gaseous CoCp(CO)(thf), name: carbonyl(cyclopentadienyl)(tetrahydrofuran)cobalt | ωB97X-D3(BJ) (remark: a ground state's spin is unsure) | shortest Co-C distance (center to ligand): 1.812 Å | longest Co-C distance (center to ligand): 2.273 Å | Co-O distance (center to ligand): 2.171 Å | C-Co-Cp angle: 129 degrees | C-Co-O angle: 101 degrees | Cp-Co-O angle: 129 degrees